Relaxed structures from a DFT study of Au at the coincidence interface of Mo(110) with Al-terminated α-Al2O3(0001)

They can include metastable forms and reference structures, such as a clean host or a free molecule. Learned potentials proposed many of the starting structures, and made any amorphous part.

A periodic cell (Al32AuMo69O48), relaxed in r2SCAN with the first 27 atoms held:
150
Lattice="6.3667 5.1451 0 -5.4572 7.7176 0 0.1768 0.0924 24.0714" pbc="T T T"
O 5.239 6.445 20.442
O 1.099 3.025 20.467
O 3.167 4.872 20.519
O 0.704 5.77 20.513
O -1.648 6.896 20.548
O 0.429 8.667 20.546
O -2.083 9.647 20.523
O 0.149 11.355 20.457
O -1.373 4.248 20.568
O 2.981 7.551 20.59
O -4.165 8.044 20.561
O 2.474 10.257 20.609
Al -0.515 2.808 21.089
Al 4.003 3.462 21.083
Al -3.272 6.664 21.111
Al 1.34 7.282 21.09
Mo -1.256 5.036 23.339
Mo 3.264 7.663 23.337
Mo 2.335 2.534 23.378
Mo 1.412 5.126 23.393
Mo -4.881 7.73 23.399
Mo 2.358 10.253 23.37
Mo 4.191 5.142 23.454
Mo -2.11 7.685 23.47
Mo -0.348 10.283 23.501
Mo 0.545 7.733 23.584
Mo -0.367 2.527 23.663
Mo 1.31 1.149 1.522
Mo 3.087 3.735 1.486
Mo -2.374 3.752 1.5
Mo 0.391 3.766 1.545
Mo -3.249 6.308 1.478
Mo -0.54 6.299 1.531
Mo 2.198 6.322 1.503
Mo -1.458 8.904 1.547
Mo 1.315 8.89 1.542
Mo 0.395 11.457 1.493
Mo 4.896 6.29 1.571
Mo -1.448 5.021 3.748
Mo 2.196 10.173 3.749
Mo -0.531 2.453 3.754
Mo 2.197 2.451 3.76
Mo 1.291 5.02 3.751
Mo 4.02 5.019 3.751
Mo -5.065 7.594 3.755
Mo -2.344 7.593 3.766
Mo 0.38 7.593 3.762
Mo 3.104 7.603 3.767
Mo -0.531 10.173 3.757
Mo 1.278 1.159 5.973
Mo -2.346 3.74 5.982
Mo 0.387 3.734 5.987
Mo 3.119 3.735 5.989
Mo -3.252 6.31 5.983
Mo -0.513 6.321 5.987
Mo 2.2 6.308 5.984
Mo 4.921 6.295 5.98
Mo -1.443 8.885 5.982
Mo 1.286 8.885 6.005
Mo 0.387 11.44 5.983
Mo -0.533 2.438 8.191
Mo 2.241 2.433 8.224
Mo -1.429 5.023 8.203
Mo 1.314 5.016 8.195
Mo 4.019 5.007 8.183
Mo -5.101 7.578 8.21
Mo -2.354 7.595 8.196
Mo 0.378 7.621 8.203
Mo 3.12 7.576 8.215
Mo -0.534 10.169 8.242
Mo 2.202 10.161 8.227
Mo 1.148 1.074 10.378
Mo -2.313 3.736 10.395
Mo 0.464 3.748 10.371
Mo -0.454 6.267 10.377
Mo 2.224 6.28 10.385
Mo -3.196 6.395 10.428
Mo 0.366 11.392 10.42
Mo 3.066 3.725 10.469
Mo 4.875 6.246 10.483
Mo 1.422 8.922 10.479
Au -1.374 8.832 10.802
Mo 2.021 1.986 12.416
Mo -0.492 2.585 12.363
Mo -1.37 5.056 12.367
Mo 2.396 10.35 12.419
Al 2.954 7.694 12.858
Al 6.054 5.097 13.141
Al 1.679 4.67 13.157
Al -0.965 8.487 13.343
O 0.009 4.374 13.928
O 2.301 6.228 13.87
O 4.413 7.636 13.941
O 1.905 8.804 13.932
O 1.623 11.582 13.949
O 0.454 1.584 13.956
O -2.313 5.593 14.046
O -0.231 7.035 14.004
O -2.662 8.39 13.991
O 2.452 3.28 14.059
O 4.584 5.001 14.066
O -0.405 9.971 14.086
Al 4.069 3.514 14.932
Al -3.255 6.829 14.946
Al 1.271 7.366 14.966
Al -0.565 2.905 15.063
Al 3.785 6.207 15.247
Al -0.852 5.689 15.282
Al 1.015 10.108 15.272
Al 1.941 1.808 15.357
O 3.186 4.697 16.146
O 0.75 5.958 16.136
O -4.099 7.95 16.133
O 0.89 3.063 16.194
O -1.37 4.101 16.155
O 5.302 6.643 16.185
O -1.838 6.954 16.209
O 2.745 7.528 16.157
O 0.489 8.539 16.187
O -1.971 9.852 16.214
O 2.563 10.499 16.171
O 0.021 11.403 16.209
Al 3.412 9.091 17.041
Al 1.616 4.603 17.054
Al 6.15 5.226 17.052
Al -1.116 8.457 17.091
Al -0.448 2.84 17.627
Al 4.099 3.476 17.558
Al -3.186 6.687 17.581
Al 1.363 7.351 17.57
O 0.413 1.425 18.34
O 0.216 4.397 18.347
O 4.761 5.028 18.327
O 2.479 3.384 18.355
O -2.341 5.304 18.395
O 2.22 5.963 18.36
O -0.254 7.219 18.38
O 4.293 7.894 18.378
O -2.524 8.232 18.375
O 2.043 8.879 18.379
O -0.519 9.78 18.372
O 1.575 11.721 18.38
Al 1.912 1.763 19.397
Al -0.793 5.647 19.412
Al 3.76 6.285 19.384
Al 1.003 10.112 19.413
Al 1.651 4.523 19.631
Al 6.167 5.149 19.636
Al -1.103 8.386 19.678
Al 3.473 9.051 19.675

A periodic cell (Al32AuMo69O48), relaxed in r2SCAN with the first 27 atoms held:
150
Lattice="6.3667 5.1451 0 -5.4572 7.7176 0 0.1768 0.0924 24.0714" pbc="T T T"
O 5.239 6.445 20.442
O 1.099 3.025 20.467
O 3.167 4.872 20.519
O 0.704 5.77 20.513
O -1.648 6.896 20.548
O 0.429 8.667 20.546
O -2.083 9.647 20.523
O 0.149 11.355 20.457
O -1.373 4.248 20.568
O 2.981 7.551 20.59
O -4.165 8.044 20.561
O 2.474 10.257 20.609
Al -0.515 2.808 21.089
Al 4.003 3.462 21.083
Al -3.272 6.664 21.111
Al 1.34 7.282 21.09
Mo -1.256 5.036 23.339
Mo 3.264 7.663 23.337
Mo 2.335 2.534 23.378
Mo 1.412 5.126 23.393
Mo -4.881 7.73 23.399
Mo 2.358 10.253 23.37
Mo 4.191 5.142 23.454
Mo -2.11 7.685 23.47
Mo -0.348 10.283 23.501
Mo 0.545 7.733 23.584
Mo -0.367 2.527 23.663
Mo 1.312 1.157 1.519
Mo 3.088 3.739 1.489
Mo -2.373 3.755 1.501
Mo 0.394 3.769 1.543
Mo -3.246 6.315 1.481
Mo -0.537 6.3 1.532
Mo 2.2 6.325 1.505
Mo -1.452 8.911 1.545
Mo 1.317 8.893 1.54
Mo 0.399 11.463 1.495
Mo 4.898 6.29 1.571
Mo -1.438 5.029 3.747
Mo -0.523 2.462 3.757
Mo 2.206 2.46 3.757
Mo 1.298 5.03 3.756
Mo 4.025 5.03 3.753
Mo -5.066 7.602 3.762
Mo -2.347 7.602 3.758
Mo 0.384 7.605 3.763
Mo 3.111 7.612 3.765
Mo -0.527 10.184 3.758
Mo 2.205 10.182 3.753
Mo 1.291 1.174 5.972
Mo 0.39 3.746 5.985
Mo -2.346 3.754 5.99
Mo 3.125 3.755 6.005
Mo -3.236 6.32 5.975
Mo -0.512 6.335 5.982
Mo 2.213 6.317 5.987
Mo 4.92 6.314 5.985
Mo -1.439 8.901 5.987
Mo 1.292 8.898 5.993
Mo 0.391 11.456 5.98
Mo -0.522 2.461 8.198
Mo 2.234 2.469 8.228
Mo -1.417 5.045 8.2
Mo 4.047 5.012 8.215
Mo 1.304 5.057 8.211
Mo -5.076 7.603 8.161
Mo -2.338 7.624 8.207
Mo 0.396 7.629 8.183
Mo 3.108 7.613 8.213
Mo -0.504 10.179 8.243
Mo 2.183 10.191 8.235
Mo 1.173 1.074 10.376
Mo -2.332 3.769 10.396
Mo 0.46 3.769 10.384
Mo 2.219 6.301 10.388
Mo -3.141 6.39 10.407
Mo -0.468 6.394 10.412
Mo 3.043 3.664 10.48
Mo 4.84 6.385 10.478
Mo -1.387 8.944 10.451
Mo 1.383 8.882 10.498
Au 0.413 11.522 10.742
Mo 2.108 1.952 12.389
Mo -0.497 2.594 12.369
Mo -1.381 5.075 12.378
Mo 2.434 10.351 12.444
Al 2.956 7.69 12.861
Al 1.677 4.663 13.155
Al 6.044 5.094 13.15
Al -0.943 8.472 13.291
O 0.441 1.568 13.95
O 0.003 4.359 13.921
O 2.295 6.222 13.869
O 4.408 7.631 13.948
O 1.899 8.793 13.94
O 1.625 11.583 13.946
O 2.444 3.267 14.042
O -0.243 7.012 14.007
O -2.65 8.381 13.987
O 4.569 4.99 14.057
O -2.334 5.573 14.059
O -0.406 9.951 14.091
Al 4.065 3.498 14.924
Al -3.259 6.83 14.95
Al 1.262 7.355 14.966
Al -0.568 2.89 15.064
Al 3.778 6.198 15.247
Al 1.937 1.801 15.341
Al -0.857 5.68 15.291
Al 1.01 10.094 15.272
O 3.181 4.686 16.14
O 0.746 5.947 16.138
O -4.102 7.948 16.131
O 0.887 3.055 16.19
O -1.372 4.091 16.157
O 5.296 6.633 16.186
O -1.843 6.945 16.212
O 2.74 7.519 16.159
O 0.485 8.527 16.191
O -1.979 9.847 16.21
O 2.556 10.493 16.175
O 0.018 11.397 16.205
Al 3.406 9.083 17.041
Al 1.614 4.594 17.053
Al 6.147 5.22 17.05
Al -1.122 8.453 17.088
Al -0.451 2.836 17.626
Al 4.096 3.472 17.553
Al -3.188 6.681 17.583
Al 1.36 7.346 17.57
O 0.411 1.422 18.34
O 0.214 4.393 18.347
O 4.759 5.024 18.326
O 2.477 3.38 18.354
O -2.343 5.299 18.397
O 2.218 5.958 18.36
O -0.257 7.214 18.382
O 4.29 7.89 18.379
O -2.526 8.229 18.375
O 2.041 8.875 18.38
O -0.521 9.777 18.37
O 1.573 11.719 18.38
Al 1.911 1.762 19.395
Al -0.794 5.645 19.412
Al 3.76 6.284 19.383
Al 1.001 10.111 19.412
Al 1.651 4.523 19.629
Al 6.166 5.148 19.634
Al -1.103 8.385 19.676
Al 3.472 9.05 19.675

A periodic cell (Al32AuMo69O48), relaxed in r2SCAN with the first 27 atoms held:
150
Lattice="6.3667 5.1451 0 -5.4572 7.7176 0 0.1768 0.0924 24.0714" pbc="T T T"
O 5.239 6.445 20.442
O 1.099 3.025 20.467
O 3.167 4.872 20.519
O 0.704 5.77 20.513
O -1.648 6.896 20.548
O 0.429 8.667 20.546
O -2.083 9.647 20.523
O 0.149 11.355 20.457
O -1.373 4.248 20.568
O 2.981 7.551 20.59
O -4.165 8.044 20.561
O 2.474 10.257 20.609
Al -0.515 2.808 21.089
Al 4.003 3.462 21.083
Al -3.272 6.664 21.111
Al 1.34 7.282 21.09
Mo -1.256 5.036 23.339
Mo 3.264 7.663 23.337
Mo 2.335 2.534 23.378
Mo 1.412 5.126 23.393
Mo -4.881 7.73 23.399
Mo 2.358 10.253 23.37
Mo 4.191 5.142 23.454
Mo -2.11 7.685 23.47
Mo -0.348 10.283 23.501
Mo 0.545 7.733 23.584
Mo -0.367 2.527 23.663
Mo 1.306 1.149 1.519
Mo 3.083 3.737 1.487
Mo -2.382 3.752 1.496
Mo 0.39 3.765 1.541
Mo -3.254 6.31 1.477
Mo -0.546 6.295 1.531
Mo 2.193 6.32 1.503
Mo -1.462 8.905 1.545
Mo 1.309 8.886 1.54
Mo 0.391 11.457 1.493
Mo 4.893 6.29 1.572
Mo -1.45 5.025 3.744
Mo 4.009 5.017 3.747
Mo -0.541 10.174 3.75
Mo -0.545 2.453 3.753
Mo 2.187 2.453 3.763
Mo 1.283 5.022 3.754
Mo -5.077 7.593 3.756
Mo -2.357 7.594 3.759
Mo 0.372 7.599 3.759
Mo 3.097 7.603 3.767
Mo 2.191 10.174 3.754
Mo 1.273 1.168 5.973
Mo -2.361 3.733 5.982
Mo 0.368 3.742 5.983
Mo 3.111 3.746 5.988
Mo -3.269 6.303 5.98
Mo -0.54 6.314 5.98
Mo 2.191 6.307 5.969
Mo 4.917 6.306 5.982
Mo -1.454 8.882 5.989
Mo 1.266 8.877 5.99
Mo 0.365 11.449 5.991
Mo -0.548 2.451 8.21
Mo 2.208 2.46 8.207
Mo -1.449 5.028 8.216
Mo 1.275 5.038 8.165
Mo 3.976 5.031 8.216
Mo -5.11 7.59 8.197
Mo -2.368 7.589 8.194
Mo 0.4 7.592 8.193
Mo 3.103 7.583 8.181
Mo -0.538 10.161 8.215
Mo 2.184 10.159 8.214
Mo 1.243 1.123 10.348
Mo -2.395 3.679 10.419
Mo 0.485 3.825 10.4
Mo -3.28 6.322 10.397
Mo -0.605 6.332 10.433
Mo 0.387 11.458 10.433
Mo 3.149 3.611 10.466
Mo 4.983 6.284 10.479
Mo -1.458 8.868 10.455
Mo 1.249 8.948 10.486
Au 2.196 6.278 10.67
Mo -0.474 2.583 12.342
Mo 2.144 2.01 12.391
Mo -1.446 5.02 12.367
Mo 2.243 10.28 12.407
Al 2.962 7.661 12.878
Al 1.669 4.685 13.174
Al 6.059 5.098 13.156
Al -0.929 8.464 13.291
O 0.461 1.578 13.935
O 0.003 4.37 13.915
O 2.315 6.219 13.905
O 4.428 7.628 13.934
O 1.925 8.787 13.944
O -0.208 7.036 14.027
O -2.635 8.394 13.984
O 1.622 11.577 13.959
O 2.457 3.288 14.053
O 4.586 4.996 14.073
O -2.294 5.594 14.056
O -0.385 9.956 14.084
Al 4.079 3.502 14.928
Al -3.242 6.829 14.931
Al 1.278 7.362 14.988
Al -0.556 2.898 15.054
Al 1.948 1.8 15.34
Al -0.842 5.691 15.278
Al 3.79 6.196 15.261
Al 1.017 10.109 15.294
O 0.755 5.953 16.148
O -4.094 7.946 16.123
O 0.898 3.057 16.185
O -1.36 4.093 16.155
O 3.193 4.687 16.155
O 5.309 6.639 16.186
O -1.833 6.951 16.212
O 2.754 7.524 16.168
O 0.499 8.539 16.203
O -1.967 9.85 16.207
O 2.571 10.494 16.176
O 0.025 11.4 16.214
Al 3.42 9.088 17.043
Al 1.619 4.595 17.055
Al 6.159 5.224 17.052
Al -1.115 8.455 17.088
Al -0.447 2.839 17.618
Al 4.099 3.477 17.556
Al -3.181 6.683 17.575
Al 1.366 7.349 17.58
O 0.415 1.425 18.338
O 0.219 4.393 18.347
O 4.764 5.027 18.328
O 2.481 3.38 18.356
O -2.338 5.302 18.396
O 2.223 5.959 18.365
O -0.253 7.217 18.385
O 4.297 7.892 18.38
O -2.522 8.231 18.374
O 2.047 8.878 18.385
O -0.519 9.78 18.372
O 1.58 11.722 18.379
Al 1.913 1.763 19.394
Al -0.792 5.646 19.41
Al 3.762 6.285 19.383
Al 1.004 10.112 19.412
Al 1.651 4.523 19.63
Al 6.168 5.149 19.634
Al -1.103 8.386 19.676
Al 3.474 9.051 19.675

A periodic cell (Al32AuMo70O48), relaxed in r2SCAN with the first 27 atoms held:
151
Lattice="6.3667 5.1451 0 -5.4572 7.7176 0 0.1768 0.0924 24.0714" pbc="T T T"
O 5.239 6.445 20.442
O 1.099 3.025 20.467
O 3.167 4.872 20.519
O 0.704 5.77 20.513
O -1.648 6.896 20.548
O 0.429 8.667 20.546
O -2.083 9.647 20.523
O 0.149 11.355 20.457
O -1.373 4.248 20.568
O 2.981 7.551 20.59
O -4.165 8.044 20.561
O 2.474 10.257 20.609
Al -0.515 2.808 21.089
Al 4.003 3.462 21.083
Al -3.272 6.664 21.111
Al 1.34 7.282 21.09
Mo -1.256 5.036 23.339
Mo 3.264 7.663 23.337
Mo 2.335 2.534 23.378
Mo 1.412 5.126 23.393
Mo -4.881 7.73 23.399
Mo 2.358 10.253 23.37
Mo 4.191 5.142 23.454
Mo -2.11 7.685 23.47
Mo -0.348 10.283 23.501
Mo 0.545 7.733 23.584
Mo -0.367 2.527 23.663
Mo 1.317 1.166 1.504
Mo 3.093 3.75 1.47
Mo -2.369 3.764 1.484
Mo 0.397 3.779 1.528
Mo -3.244 6.321 1.466
Mo -0.535 6.309 1.519
Mo 2.203 6.334 1.488
Mo -1.45 8.92 1.531
Mo 1.32 8.902 1.523
Mo 0.402 11.47 1.479
Mo 4.901 6.3 1.56
Mo -0.521 2.478 3.727
Mo 2.208 2.476 3.732
Mo -1.436 5.044 3.718
Mo 1.304 5.043 3.725
Mo 4.027 5.043 3.722
Mo -5.061 7.618 3.729
Mo -2.337 7.617 3.732
Mo 0.39 7.619 3.732
Mo 3.112 7.63 3.737
Mo -0.522 10.198 3.722
Mo 2.209 10.197 3.725
Mo 1.299 1.203 5.931
Mo -2.331 3.77 5.943
Mo 0.396 3.783 5.945
Mo -3.23 6.341 5.939
Mo -0.499 6.349 5.94
Mo 2.218 6.344 5.937
Mo 4.93 6.346 5.94
Mo -1.426 8.921 5.944
Mo 0.403 11.48 5.938
Mo 3.137 3.779 5.958
Mo 1.3 8.917 5.962
Mo 4.035 5.068 8.139
Mo -2.317 7.622 8.13
Mo 0.412 7.639 8.134
Mo -5.058 7.665 8.105
Mo -0.512 2.503 8.153
Mo 2.244 2.517 8.151
Mo -1.418 5.062 8.169
Mo 1.315 5.082 8.162
Mo 3.123 7.628 8.179
Mo -0.496 10.207 8.185
Mo 2.221 10.191 8.168
Mo 0.54 11.643 10.235
Mo 1.259 1.197 10.313
Mo 2.227 6.339 10.342
Mo -1.479 8.822 10.299
Mo -2.337 3.782 10.378
Mo 0.498 3.813 10.356
Mo 3.117 3.792 10.39
Mo -3.211 6.391 10.402
Mo -0.497 6.367 10.367
Mo 4.936 6.377 10.425
Mo 1.355 8.913 10.448
Au -0.498 10.408 12.161
Mo -0.488 2.621 12.336
Mo 2.116 2.009 12.403
Mo -1.359 5.052 12.358
Mo 2.41 10.383 12.455
Al 2.936 7.719 12.858
Al 1.677 4.65 13.172
Al 6.05 5.094 13.155
Al -1.039 8.328 13.426
O 0.454 1.562 13.905
O 0.004 4.356 13.946
O 2.303 6.216 13.873
O 4.409 7.62 13.931
O -2.355 5.587 14.019
O -2.703 8.347 14.033
O 1.875 8.792 13.974
O 1.587 11.556 14.012
O 2.442 3.263 14.108
O 4.583 4.963 14.101
O -0.225 6.953 14.06
O -0.474 9.841 14.278
Al 4.036 3.509 15.023
Al -3.283 6.795 14.985
Al 1.281 7.338 14.995
Al -0.57 2.884 15.052
Al 3.781 6.2 15.247
Al -0.851 5.653 15.306
Al 1.025 10.074 15.338
Al 1.928 1.786 15.374
O 0.877 3.045 16.201
O -1.38 4.08 16.153
O 3.181 4.698 16.174
O 0.751 5.935 16.161
O 5.303 6.626 16.179
O -1.845 6.929 16.219
O 2.749 7.51 16.171
O -4.111 7.933 16.157
O 0.492 8.503 16.233
O 2.568 10.479 16.201
O -2.003 9.839 16.269
O 0.013 11.378 16.252
Al 1.612 4.589 17.072
Al 6.141 5.216 17.069
Al -1.125 8.436 17.115
Al 3.417 9.067 17.062
Al -0.446 2.83 17.628
Al 4.098 3.461 17.607
Al -3.189 6.675 17.606
Al 1.357 7.338 17.59
O 0.41 1.417 18.345
O 4.757 5.024 18.341
O 2.472 3.378 18.37
O 0.211 4.387 18.352
O -2.34 5.291 18.404
O 2.218 5.955 18.374
O -0.262 7.205 18.394
O 4.294 7.886 18.38
O -2.528 8.219 18.389
O 2.045 8.868 18.391
O -0.519 9.764 18.391
O 1.571 11.711 18.393
Al 1.908 1.757 19.407
Al -0.794 5.642 19.42
Al 3.758 6.283 19.393
Al 1.005 10.106 19.426
Al 1.649 4.523 19.64
Al 6.166 5.147 19.645
Al -1.104 8.383 19.69
Al 3.473 9.049 19.683

A periodic cell (Al32AuMo69O48), relaxed in r2SCAN with the first 27 atoms held:
150
Lattice="6.3667 5.1451 0 -5.4572 7.7176 0 0.1768 0.0924 24.0714" pbc="T T T"
O 5.239 6.445 20.442
O 1.099 3.025 20.467
O 3.167 4.872 20.519
O 0.704 5.77 20.513
O -1.648 6.896 20.548
O 0.429 8.667 20.546
O -2.083 9.647 20.523
O 0.149 11.355 20.457
O -1.373 4.248 20.568
O 2.981 7.551 20.59
O -4.165 8.044 20.561
O 2.474 10.257 20.609
Al -0.515 2.808 21.089
Al 4.003 3.462 21.083
Al -3.272 6.664 21.111
Al 1.34 7.282 21.09
Mo -1.256 5.036 23.339
Mo 3.264 7.663 23.337
Mo 2.335 2.534 23.378
Mo 1.412 5.126 23.393
Mo -4.881 7.73 23.399
Mo 2.358 10.253 23.37
Mo 4.191 5.142 23.454
Mo -2.11 7.685 23.47
Mo -0.348 10.283 23.501
Mo 0.545 7.733 23.584
Mo -0.367 2.527 23.663
Mo 1.308 1.157 1.519
Mo 3.082 3.744 1.486
Mo -2.379 3.758 1.501
Mo 0.385 3.77 1.544
Mo -3.252 6.315 1.478
Mo -0.545 6.307 1.532
Mo 2.193 6.325 1.504
Mo -1.459 8.915 1.545
Mo 1.311 8.895 1.539
Mo 0.393 11.466 1.495
Mo 4.888 6.294 1.571
Mo -1.459 5.035 3.748
Mo -0.535 2.462 3.757
Mo 2.187 2.464 3.763
Mo 1.281 5.034 3.752
Mo 4.008 5.032 3.755
Mo -5.085 7.605 3.755
Mo -2.362 7.608 3.764
Mo 0.371 7.609 3.758
Mo 3.094 7.618 3.768
Mo -0.546 10.187 3.753
Mo 2.187 10.188 3.755
Mo 1.274 1.191 5.994
Mo -2.363 3.751 5.98
Mo 0.355 3.762 5.974
Mo 3.101 3.761 5.995
Mo -3.267 6.335 5.983
Mo -0.537 6.337 5.984
Mo 2.187 6.327 5.977
Mo 4.907 6.322 5.99
Mo -1.453 8.907 5.978
Mo 1.262 8.908 6.001
Mo 0.373 11.471 5.992
Mo -0.554 2.462 8.203
Mo 2.193 2.47 8.174
Mo 3.969 5.018 8.209
Mo -1.457 5.052 8.202
Mo 1.279 5.056 8.199
Mo -5.126 7.587 8.213
Mo -2.363 7.619 8.199
Mo 0.367 7.642 8.171
Mo 3.091 7.608 8.227
Mo 2.187 10.18 8.215
Mo -0.566 10.198 8.251
Mo 2.153 6.385 10.331
Mo 1.201 1.143 10.352
Mo -2.331 3.755 10.414
Mo 0.474 3.792 10.355
Mo -3.217 6.378 10.427
Mo -0.519 6.392 10.405
Mo -1.471 8.911 10.443
Mo 0.459 11.448 10.411
Mo 4.899 6.293 10.489
Mo 1.298 8.932 10.498
Au 3.256 3.936 10.988
Mo -0.437 2.626 12.348
Mo 2.153 1.881 12.437
Mo -1.37 5.056 12.381
Mo 2.369 10.341 12.436
Al 2.995 7.696 12.857
Al 1.71 4.635 13.162
Al 6.065 5.102 13.151
Al -0.916 8.468 13.28
O 2.316 6.216 13.841
O 0.47 1.548 13.932
O 0.031 4.343 13.925
O 4.441 7.621 13.938
O 1.926 8.788 13.929
O -0.22 7.013 14.006
O -2.628 8.355 14.005
O 1.627 11.577 13.964
O 2.46 3.239 14.059
O 4.591 4.983 14.069
O -2.304 5.569 14.06
O -0.387 9.941 14.099
Al 4.082 3.49 14.929
Al -3.244 6.808 14.955
Al 1.284 7.349 14.956
Al -0.552 2.888 15.06
Al 3.799 6.191 15.243
Al -0.84 5.68 15.287
Al 1.019 10.093 15.285
Al 1.953 1.791 15.36
O 3.191 4.681 16.138
O 0.764 5.943 16.131
O 2.758 7.513 16.148
O -4.089 7.937 16.137
O 0.9 3.046 16.193
O -1.357 4.086 16.157
O 5.314 6.629 16.182
O -1.829 6.938 16.217
O 0.502 8.519 16.191
O -1.962 9.839 16.218
O 2.57 10.485 16.176
O 0.028 11.39 16.215
Al 3.421 9.078 17.041
Al 1.625 4.591 17.053
Al 6.157 5.215 17.055
Al -1.108 8.444 17.091
Al -0.442 2.834 17.623
Al 4.104 3.468 17.558
Al -3.18 6.68 17.586
Al 1.368 7.343 17.565
O 0.416 1.42 18.341
O 0.221 4.392 18.345
O 4.764 5.023 18.327
O 2.483 3.379 18.355
O -2.337 5.297 18.397
O 2.225 5.957 18.358
O -0.249 7.212 18.381
O 4.297 7.888 18.377
O -2.519 8.227 18.377
O 2.049 8.871 18.378
O -0.514 9.773 18.372
O 1.579 11.716 18.382
Al 1.913 1.761 19.398
Al -0.791 5.644 19.412
Al 3.762 6.282 19.383
Al 1.005 10.109 19.414
Al 1.652 4.522 19.63
Al 6.167 5.148 19.636
Al -1.102 8.385 19.678
Al 3.474 9.049 19.675

A periodic cell (Al32AuMo69O48), relaxed in r2SCAN with the first 27 atoms held:
150
Lattice="6.3667 5.1451 0 -5.4572 7.7176 0 0.1768 0.0924 24.0714" pbc="T T T"
O 5.239 6.445 20.442
O 1.099 3.025 20.467
O 3.167 4.872 20.519
O 0.704 5.77 20.513
O -1.648 6.896 20.548
O 0.429 8.667 20.546
O -2.083 9.647 20.523
O 0.149 11.355 20.457
O -1.373 4.248 20.568
O 2.981 7.551 20.59
O -4.165 8.044 20.561
O 2.474 10.257 20.609
Al -0.515 2.808 21.089
Al 4.003 3.462 21.083
Al -3.272 6.664 21.111
Al 1.34 7.282 21.09
Mo -1.256 5.036 23.339
Mo 3.264 7.663 23.337
Mo 2.335 2.534 23.378
Mo 1.412 5.126 23.393
Mo -4.881 7.73 23.399
Mo 2.358 10.253 23.37
Mo 4.191 5.142 23.454
Mo -2.11 7.685 23.47
Mo -0.348 10.283 23.501
Mo 0.545 7.733 23.584
Mo -0.367 2.527 23.663
Mo 1.311 1.155 1.521
Mo 3.087 3.74 1.485
Mo -2.373 3.755 1.501
Mo 0.391 3.769 1.543
Mo -3.248 6.312 1.48
Mo -0.54 6.303 1.53
Mo 2.199 6.323 1.505
Mo -1.457 8.911 1.546
Mo 1.316 8.89 1.539
Mo 0.397 11.462 1.493
Mo 4.895 6.29 1.57
Mo -0.527 2.464 3.759
Mo 2.196 2.465 3.763
Mo -1.44 5.03 3.752
Mo 1.295 5.034 3.751
Mo 4.023 5.029 3.753
Mo -5.068 7.605 3.759
Mo -2.345 7.602 3.762
Mo 0.382 7.605 3.759
Mo 3.11 7.616 3.765
Mo -0.53 10.183 3.752
Mo 2.201 10.184 3.753
Mo 1.289 1.177 5.97
Mo 0.376 3.746 5.999
Mo -2.346 3.751 5.979
Mo 3.122 3.757 5.993
Mo -3.25 6.327 5.984
Mo -0.522 6.331 5.986
Mo 2.204 6.317 5.976
Mo 4.924 6.318 5.987
Mo -1.445 8.905 5.983
Mo 1.292 8.892 5.995
Mo 0.393 11.46 5.988
Mo -0.514 2.483 8.189
Mo 2.228 2.483 8.219
Mo 4.044 5.049 8.204
Mo -1.432 5.051 8.215
Mo 1.31 5.072 8.209
Mo -5.096 7.605 8.187
Mo -2.361 7.624 8.204
Mo 0.388 7.637 8.165
Mo 3.139 7.597 8.223
Mo -0.508 10.179 8.222
Mo 2.217 10.166 8.219
Mo 2.152 6.326 10.318
Mo 1.101 1.169 10.389
Mo -2.271 3.711 10.423
Mo 0.492 3.844 10.401
Mo -3.23 6.399 10.435
Mo -0.516 6.413 10.393
Mo -1.426 8.936 10.445
Mo 0.458 11.348 10.378
Mo 3.135 3.671 10.455
Mo 1.353 8.89 10.489
Au 4.738 5.97 11.005
Mo 2.139 1.939 12.368
Mo -0.452 2.799 12.381
Mo -1.345 5.148 12.402
Mo 2.418 10.349 12.419
Al 2.979 7.697 12.875
Al 1.7 4.649 13.143
Al 6.083 5.181 13.221
Al -0.932 8.472 13.278
O 2.3 6.217 13.847
O 0.026 4.33 13.921
O 1.899 8.786 13.934
O 1.629 11.592 13.931
O 0.455 1.598 13.959
O 2.47 3.261 14.028
O -0.245 6.996 13.992
O 4.412 7.639 13.963
O -2.641 8.374 13.982
O 4.592 5 14.09
O -2.322 5.568 14.081
O -0.396 9.95 14.086
Al 4.078 3.496 14.925
Al -3.256 6.829 14.947
Al 1.262 7.345 14.956
Al -0.566 2.875 15.077
Al 1.942 1.804 15.331
Al -0.868 5.679 15.313
Al 3.782 6.199 15.258
Al 1.015 10.087 15.27
O 3.181 4.683 16.141
O 0.747 5.939 16.128
O -4.103 7.948 16.124
O 0.893 3.052 16.193
O -1.366 4.086 16.166
O 5.298 6.631 16.199
O -1.844 6.948 16.219
O 2.738 7.514 16.157
O 0.484 8.518 16.184
O -1.975 9.846 16.207
O 2.558 10.49 16.174
O 0.024 11.39 16.209
Al 3.407 9.081 17.043
Al 1.616 4.589 17.054
Al 6.152 5.215 17.055
Al -1.121 8.455 17.089
Al -0.448 2.834 17.632
Al 4.097 3.471 17.553
Al -3.186 6.681 17.585
Al 1.36 7.345 17.568
O 0.413 1.42 18.343
O 0.216 4.392 18.348
O 4.76 5.022 18.327
O 2.479 3.379 18.355
O -2.342 5.298 18.397
O 2.218 5.957 18.358
O -0.256 7.213 18.38
O 4.29 7.889 18.38
O -2.525 8.229 18.376
O 2.041 8.874 18.378
O -0.52 9.775 18.369
O 1.575 11.719 18.38
Al 1.912 1.762 19.398
Al -0.793 5.645 19.414
Al 3.759 6.282 19.384
Al 1.001 10.11 19.414
Al 1.651 4.523 19.63
Al 6.166 5.148 19.637
Al -1.103 8.385 19.677
Al 3.472 9.05 19.676
